Calculated properties

Calculations on TiZrSe2Te2 (P3m1) with r2SCAN+rVV10 (remark: doubtful: it includes the strain energy of another functional's geometry) yield an E_form of -1.2 eV/atom. Calculations on trivanadium silicide (V3Si) (Pm-3m) with rSCAN (remark: doubtful: it includes the strain energy of another functional's geometry) yield an E_form of -0.4 eV/atom. Measurements on V3Si (A15, Pm-3n) find a formation enthalpy of -37 kcal/mol, or -0.401 eV/atom (298 K). Calculations on CuRu2Ti3 (P4/mmm) with r2SCAN yield an E_form of -0.6 eV/atom. With MS1, we obtain for K2SrI4 (C2/m) an E_form of -1.8 eV/atom. With OFR2, we obtain for GaHfSc2C (P4/mmm) an E_form of -0.7 eV/atom. Calculations on YSrNO (P4/mmm) with SCAN yield an E_form of -2.4 eV/atom. With PBEsol, we obtain for InPdAgLa (R3m) an E_form of -0.5 eV/atom. Calculations on aluminum niobate (AlNbO4) (Cmmm) with LDA (remark: doubtful: it includes the strain energy of another functional's geometry) yield an E_form of -3.2 eV/atom.